When intermetallic Zn$_{2}$Ni$_{12}$CuAg [Cmmm] is calculated with r2SCAN meta-GGA, the E$_{form}$ is 0.02 eV/atom. When Mg2AgO6Cl [R3] is calculated with SevenNet-l3i5 (machine-learned potential) (remark: doubtful: it relaxed to a cell whose proportions differ from the given one's by over 8%), the E$_{form}$ is -0.74 eV/atom. When Au4Pb [I4/mmm] is calculated with PET-OMat-S (machine-learned potential), the E$_{form}$ is 0.17 eV/atom. We ran DFT (PBEsol) on Cu2GePbP4 [I-4] and found that its E$_{form}$ is 0.05 eV/atom. We ran DFT-LDA on Co$_{3}$PtSe$_{4}$S$_{4}$ [C2/m] (remark: doubtful: it includes the strain energy of another functional's geometry) and found that its E$_{form}$ is -0.46 eV/atom. We ran HSE06 hybrid DFT on CaBiSeS [R3m] (remark: doubtful: it includes the strain energy of another functional's geometry) and found that its E$_{form}$ is -0.96 eV/atom. We ran MS-PBEl on intermetallic Au$_{2}$Ag$_{3}$ [I4/mmm] and found that its E$_{form}$ is -0.06 eV/atom. When intermetallic Zr$_{5}$In$_{2}$Pb [I4/mmm] is calculated with DFT (PBEsol), the E$_{form}$ is -0.31 eV/atom. When the titanium tungsten germanide TiWGe [P4/nmm] is calculated with mBEEF, the E$_{form}$ is -0.31 eV/atom. We ran vdW-DF2 on GeSi7 [R-3m] (remark: doubtful: it includes the strain energy of another functional's geometry) and found that its E$_{form}$ is 0.04 eV/atom. When the gold silver bromide AuAgBr$_{5}$ [C2/m] is calculated with HSE06 hybrid DFT (remark: doubtful: it includes the strain energy of another functional's geometry), the E$_{form}$ is -0.24 eV/atom. We ran optPBE-vdW on Ni2Mo2Si3Ge [P4mm] and found that its E$_{form}$ is -0.05 eV/atom.